Simulation summary

With r2SCAN+rVV10, we obtain for trigonal Mg$_2$SiO$_3$(OH)$_2$ [P31m] a bulk modulus of 82 GPa.

In experiments on B (phase not stated), the bulk modulus is 182 GPa. With r2SCAN meta-GGA, we obtain for monoclinic B [C2] (no spin) a bulk modulus of 205 GPa.

Calculations on Mn5Pd2Au [P4/mmm] with r2SCAN meta-GGA yield a bulk modulus of 118 GPa.

With r2SCAN meta-GGA, we obtain for tetragonal BeTl$_2$GeSb$_4$ [I$\bar{4}$] a bulk modulus of 45 GPa.